crystal	space group	functional	remark	bulk modulus [GPa]	observed
ZrAuCuAl	F-43m	MACE-MPA-0 (machine-learned potential)	-	131	-
TiV3O6	R3	PBEsol	doubtful	244	-
nickel sulphide (NiS)	Fm-3m, No. 225	PBEsol	-	158	NiS (NiAs type, P63/mmc): bulk modulus 156 GPa (isothermal, powder XRD)
rock-salt lanthanum monoselenide	-	PBEsol	-	78	bulk modulus 74 GPa